DFT results

When HgGa₄P₄Se in R3m is calculated with r2SCAN+SOC, the directional harmonic mean hole mass ⟨1/mh*⟩⁻¹ is 0.298 m_0.
When Y₂NbVSe₈ in I-4 is calculated with TM, the directional harmonic mean hole mass ⟨1/mh*⟩⁻¹ is 0.834 m_0.
We ran TASK on MgAl₂GeO₆ in C2/c and found that its directional harmonic mean hole mass ⟨1/mh*⟩⁻¹ is 1.934 m_0.
We ran r2SCAN on NaGeP in P63mc and found that its directional harmonic mean hole mass ⟨1/mh*⟩⁻¹ is 0.440 m_0.
When a two-dimensional (2D) nanosheet of InGa₅Se₅S in Cm (2 layers) is calculated with r2SCAN+D3(BJ), the directional harmonic mean hole mass ⟨1/mh*⟩⁻¹ is 3.514 m_0.
When KLiCu2Cl4 in I222 is calculated with LDA, the directional harmonic mean hole mass ⟨1/mh*⟩⁻¹ is 0.926 m_0, the Hill shear modulus is 7.57 GPa, the Hill-averaged Young's modulus is 20.18 GPa, the isotropic Poisson ratio (VRH) is 0.333 and the longitudinal sound speed in the polycrystalline material is 3.110 km s⁻¹.
We ran r2SCAN on CaPb₂SnTeS₃ in Pm and found that its directional harmonic mean hole mass ⟨1/mh*⟩⁻¹ is 0.109 m_0, its Hill shear modulus is 21.54 GPa, its Hill-averaged Young's modulus is 55.16 GPa, its formation energy referenced to the P2/m phases of CaPb₂SnTe₄ and CaPb₂SnS₄ is 20.96 meV per atom, its isotropic Poisson ratio (VRH) is 0.280 and its longitudinal sound speed in the polycrystalline material is 3.450 km s⁻¹.
We ran WC on YSc₂InN₄ in P2/m and found that its directional harmonic mean hole mass ⟨1/mh*⟩⁻¹ is 0.404 m_0.